Simulation summary

r2SCAN+rVV10 run on Mn2VSe3 (space group P21/m) finished: calculated monolayer bandgap E_g = 0.00 eV
HSE run on C13H12Cl2N4OPb (space group P-1) finished: calculated monolayer bandgap E_g = 3.04 eV
HSE run on Bi2SeS2 (space group R-3m) finished: calculated monolayer bandgap E_g = 1.71 eV
HSE run on PtBr2 (space group P21/c) finished: calculated monolayer bandgap E_g = 2.95 eV
r2SCAN+rVV10 run on Sr4Se3 (space group R-3m) finished: calculated monolayer bandgap E_g = 0.00 eV
r2SCAN+rVV10 run on EuMn2O8 (space group P-3m1) finished: calculated monolayer bandgap E_g = 0.00 eV, calculated band gap of the insulating spin channel in the monolayer = 2.53 eV
r2SCAN+rVV10 run on LaGeI (space group P-3m1) finished: calculated monolayer bandgap E_g = 0.00 eV
HSE run on YTaS4 (space group C2/c) finished: calculated monolayer bandgap E_g = 2.53 eV
HSE run on C4H13N3NiO6V2 (space group P-1) finished: calculated monolayer bandgap E_g = 3.17 eV
HSE run on HgAs2 (space group C2/m) finished: calculated monolayer bandgap E_g = 1.09 eV
HSE run on Y(SeH)Se (space group Pmn21) finished: calculated monolayer bandgap E_g = 2.60 eV
HSE run on CaHg3Br8 (space group R-3m) finished: calculated monolayer bandgap E_g = 3.27 eV
HSE run on Na2HfI6 (space group R-3) finished: calculated monolayer bandgap E_g = 3.39 eV
r2SCAN+rVV10 run on Ba2RhIr (space group R3m) finished: calculated monolayer bandgap E_g = 0.00 eV
HSE run on HfS2 (space group P-3m1) finished: calculated monolayer bandgap E_g = 2.13 eV
r2SCAN+rVV10 run on CaSn3Cl8 (space group R-3m) finished: calculated monolayer bandgap E_g = 3.02 eV, calculated minimum direct band gap of the monolayer = 3.45 eV, calculated monolayer bandgap with SOC = 2.97 eV
r2SCAN+rVV10 run on C7H11MnN2O4P (space group P21) finished: calculated monolayer bandgap E_g = 1.29 eV
HSE run on GeSiF6 (space group Fmmm) finished: calculated monolayer bandgap E_g = 6.01 eV
HSE run on C4H7LiO2 (space group P21/c) finished: calculated monolayer bandgap E_g = 6.66 eV
HSE run on CoTc2O8 (space group P-3m1) finished: calculated monolayer bandgap E_g = 3.34 eV
HSE run on Ca2O(OH)2 (space group P-3m1) finished: calculated monolayer bandgap E_g = 4.48 eV
HSE run on Ti2BrCl3 (space group Pmn21) finished: calculated monolayer bandgap E_g = 2.64 eV
HSE run on Al(SH)S (space group Cmc21) finished: calculated monolayer bandgap E_g = 2.90 eV
HSE run on MnS6F2 (space group C2/m) finished: calculated monolayer bandgap E_g = 2.80 eV
HSE run on BaAu2F12 (space group P1) finished: calculated monolayer bandgap E_g = 4.34 eV
r2SCAN+rVV10 run on Ge3TeSe2 (space group Cmc21) finished: calculated monolayer bandgap E_g = 1.61 eV, calculated minimum direct band gap of the monolayer = 1.75 eV, calculated monolayer bandgap with SOC = 1.60 eV
r2SCAN+rVV10 run on Mg2ZrN2 (space group P-3m1) finished: calculated monolayer bandgap E_g = 0.00 eV
r2SCAN+rVV10 run on Sr8IrAu2 (space group C2/m) finished: calculated monolayer bandgap E_g = 0.00 eV
r2SCAN+rVV10 run on ZrSe2 (space group P63mc) finished: calculated monolayer bandgap E_g = 0.83 eV, calculated minimum direct band gap of the monolayer = 1.43 eV
HSE run on Na2OsCl6 (space group R-3) finished: calculated monolayer bandgap E_g = 1.72 eV
HSE run on GeAsTe (space group Pnna) finished: calculated monolayer bandgap E_g = 2.11 eV
HSE run on Sb3SI4Cl3 (space group P3m1) finished: calculated monolayer bandgap E_g = 2.36 eV